DFT results

At the DFT (r2SCAN) level, the Ir-N pair (Ir on Cu's site and interstitial N) in Cu (Fm-3m) (108-site supercell, 1.95 Å apart, sharing 4 host neighbours, N beside 5 Cu) shows a change in total relaxation volume on association of the two defects of 0.1 Å³, a greatest distance moved by a host atom of 0.16 Å, a partial charge on iridium from Bader analysis of -0.34 e, a shortest iridium-copper distance of 2.52 Å, an offset Δr(Ir) from the lattice site of 0.12 Å and a partial charge on nitrogen from Bader analysis of -1.12 e.